compound & system & method & remark & ε∞ (mean) \\
\hline
tetragonal P42/nmc ZrO2 with Sc and Ta substituting 3.12% and 3.12% of the cations, respectively & stress-free, one quasi-random Zr30ScTaO64 cell & HSE & not checked against measurements & 4.74 \\